We ran rev-vdW-DF2 on CH3C(CH2)C(CH3)CH3 on the (10-15) surface of ruthenium and found that its shortest C–Ru bond length between adsorbate and surface is 2.13 Å, its shortest H–Ru bond length between adsorbate and surface is 1.89 Å, its longest carbon-carbon bond length in the adsorbate is 1.52 Å and its carbon–hydrogen bond length in the adsorbate is 1.18 Å.